Compound, Symmetry, Method, Density of states within about 0.4 eV of the Fermi level [states/eV per atom], Energy of mixing from RhNiSi4 and RhNiGe4 in the R-3m structure [meV/atom]
monoclinic Ge₃NiRhSi, "Cm, monoclinic", PBEsol, 0.352, 24.29